First-principles data

InGaZnO4 (amorphous), O atom (bonded to 2 In and 1 Ga; 2.95 Å from the defect) at an O vacancy holding two H (charge +2; as one H on metal and a hydroxyl; the missing O was bonded to 3 In and 1 Zn; nearest metals Zn at 1.7 Å, In at 2.2 Å, In at 2.3 Å, In at 2.5 Å and Zn at 3.0 Å)
functional: LAK on r2SCAN geometries
remark: such values missed their lab check; a learned potential made the glass
nuclear quadrupole coupling constant C_Q of ¹⁷O: 3.82 MHz

amorphous SiO2 with 4.1 F/nm², etch step (*O)2SiF2 + Cl(g) → (*O)SiClF2 + *O• (Cl• breaking the Si-O back bond, from the Si side; once the site has reacted with 1 HF), one Si at the site coordinated before the step to F at 1.56 and 1.57 Å and O at 1.60 and 1.60 Å, 1.45 nm² simulation cell
functional: ωB97M-V//r2SCAN+rVV10 with a CCSD(T) cluster correction
remark: this method missed its lab check on barriers; one patch of a glass that a learned potential made; one site of one small amorphous model; semilocal DFT tends to lower or remove radicals' barriers; the surface is metastable, as it has a lower form
activation energy from the adsorbed state: 1.67 eV
reverse reaction barrier: 0.12 eV
effective barrier, defined as the largest rise from any state to a later state: 1.67 eV

clean Si(001)-2x1, reaction C2H2(g) → C2H2* (addition to dangling bonds; one C atom bonds to each site) at neighbouring atoms of two dimers in one row (bare Si and bare Si), 2.36 nm² slab cell
functional: r2SCAN+rVV10
remark: this method missed its lab check on barriers; a barrierless path may exist; a higher saddle may lie on the way; a state with two lone dangling bonds may have a lower, spin-polarized form; other bonds change too; the saddle may be that of another motion
activation barrier relative to the start of the reaction pathway: 0.67 eV
E_TS relative to separated reactants: -0.59 eV
E_a,rev: 2.38 eV

Al2O3/In0.5Ga0.5As(001) stack (As-terminated substrate), Ga atom (bonded to 3 As at 2.57 to 2.81 Å; 2.7 Å from the defect's centre; 2.4 Å into the In0.5Ga0.5As from the interface) at O on As's site with added H (charge 0; 4.4 Å into the In0.5Ga0.5As from the interface) in a stack
functional: hybrid DFT (HSE06)
remark: one small model of the interface; the alloy is an ordered stand-in
q_IAO(Ga) in the ground state: -0.12 e

Cu (Fm-3m, No. 225), atomic chlorine adsorbed on the (111) surface, (557) vicinal, no reconstruction, ⟨110⟩/{100} steps, terrace width 12.4 Å, Cl at step sites 7.6 Å apart along the edge, coordination: 2 Cu_edge
functional: DFT (PBEsol)
remark: converged only to about 0.04 eV
work function change relative to the clean surface: 0.35 eV

In/Nb co-doped tetragonal HfO2 (P42/nmc) with 6.25% In and 6.25% Nb on the cation sites, zero stress, one Hf28In2Nb2O64 special quasirandom structure (SQS)
functional: hybrid DFT (HSE06)
remark: the same calculation in r2SCAN+rVV10 missed its lab check; the tetragonal cell is distorted, and is tetragonal only on average
ε_r^S (static, mean): 35.7
smallest principal static relative permittivity, strain-clamped: 17.8
intermediate principal static κ at fixed strain: 39.9
highest principal component of the static clamped-strain permittivity: 49.3

isolated neutral Fe–Ag atom pair, lowest-energy electronic solution found, vs. two non-interacting atoms
functional: scalar-relativistic PBE0
remark: not checked against measurements
interatomic potential at 0.7 Å: 568.0 eV
interatomic potential at 0.8 Å: 331.6 eV
interatomic potential at 0.9 Å: 203.1 eV
interatomic potential at 1 Å: 128.7 eV
interatomic potential at 1.1 Å: 83.25 eV
interatomic potential at 1.2 Å: 53.86 eV

a-InGaZnO (In:Ga:Zn = 1:1:2) with one O atom replaced by N, local environment of the original O: three Zn–O bonds (1.93, 2.01, 2.11 Å), one In–O bond (2.08 Å)
functional: DD-PBE0
remark: a learned potential made the glass; not checked against measurements, and a related check on crystals missed; one site in one model
O vacancy filling energy relative to ½N2 (q = 0 empty, q = -1 filled, E_F at the CBM, negative if exothermic): 1.00 eV
O vacancy filling energy relative to ½N2 (q = +2 empty, q = -1 filled, E_F at the CBM, negative if exothermic): -0.72 eV

Si–N bond rupture in the Si(OSiH3)3-NHSiH3 cluster model of silicon oxynitride on reaction with H2O in aqueous medium, associative reaction in pure water with 3 more waters included explicitly
functional: PBE0-D3(BJ)/SMD//B3LYP-D4
remark: this method missed its lab check; the change with temperature is unreliable; ωB97M-V's Si-N barriers are far below those from measured etch rates
log10 of the Eyring rate constant per bond (s⁻¹) in pure water at 80 °C: -0.3
log10 of the Eyring rate constant per bond (s⁻¹) in pure water at 160 °C: 0.3

isolated neutral Li–Al atom pair, lowest-lying state found, classical elastic scattering, repulsive part of the interaction, vs. relative kinetic energy
functional: scalar-relativistic PBE0
remark: not checked against measurements
σ_MT(E = 100 eV): 1.34 Å²
σ_MT(E = 300 eV): 0.626 Å²
σ_MT(E = 1000 eV): 0.202 Å²
σ_MT(E = 3000 eV): 0.0608 Å²

4H-SiC, Ga_{Si}-C_{i} complex, 4H polytype, charge -1, Cs symmetry, local vibrational mode: the 2nd highest of 2, in a phonon gap
functional: DFT (r2SCAN)
remark: its lab check passed, but had no case like this
¹²C→¹³C isotope shift of the harmonic frequency for the defect's C atom: -3.1 1/cm

2-atom platinum cluster on the (111) surface of silver, lowest total energy among the structures sampled, no cluster-surface reaction
functional: DFT (PBEsol)
remark: the same calculation in r2SCAN+rVV10 missed its lab check; the program warned about an electronic state
E_b = (E_slab + n E_atom − E_cluster/slab)/n: 4.61 eV